Computed values

Compound & Symmetry & Case & Functional & Result \\
\hline
orthorhombic ordered Sn$_{0.5}$Ge$_{0.5}$N & Ima2 & (001) plane strained biaxially by +1.5%, remaining dimensions unchanged & SevenNet-l3i5 (machine-learned potential) & energy relative to the unstrained cell 4.114 meV/atom; mean in-plane stress, positive in tension 2.901 GPa \\
MnP-type NiSi & Pnma & +2.25% shear strain between [010] and [100] & r²SCAN & density of states within about 0.2 eV of the Fermi level 0.242 states/eV per atom \\